ordered W$_{0.5}$Mo$_{0.5}$Te$_{2}$ (space group P-6m2, hexagonal), -1% biaxial strain in the (0001) plane; rev-vdW-DF2; atomic volume 25.0 Å3/atom
ZnSnO3 (space group R32), -2.4% biaxial strain in the (0001) plane; GGA-PBE; average in-plane normal stress (+ tensile, − compressive) -7.751 GPa